With DFT-r2SCAN, we obtain for MoMn2B4 (space group #71) a shear modulus of 205 GPa and a Young's modulus of 488 GPa.